Calculated properties

r2SCAN meta-GGA run on orthorhombic Ba3Pd4Si4 (space group No. 71) finished: λ at the reflectance dip = 420 nm, dip reflectivity R_dip = 28 %
r2SCAN meta-GGA run on tetragonal NiAu5Zn4 (space group No. 123) finished: λ at the reflectance dip = 440 nm, dip reflectivity R_dip = 55 %
r2SCAN meta-GGA run on tetragonal Mg2Pd9Zn (space group No. 123) finished: λ at the reflectance dip = 510 nm, dip reflectivity R_dip = 58 %
r2SCAN meta-GGA run on orthorhombic Pd3S (space group No. 63) finished: λ at the reflectance dip = 490 nm, dip reflectivity R_dip = 36 %
r2SCAN meta-GGA run on tetragonal BaNb4O6 (space group No. 123) finished: λ at the reflectance dip = 470 nm, dip reflectivity R_dip = 29 %
r2SCAN meta-GGA run on orthorhombic NbMoGe (space group No. 62) finished: λ at the reflectance dip = 420 nm, dip reflectivity R_dip = 49 %
r2SCAN meta-GGA run on tetragonal Ti5Fe4Ir (space group No. 123) finished: λ at the reflectance dip = 480 nm, dip reflectivity R_dip = 47 %
r2SCAN+rVV10 run on tetragonal Ba2MgPd3Sb4 (space group No. 115) finished: λ at the reflectance dip = 520 nm, dip reflectivity R_dip = 29 %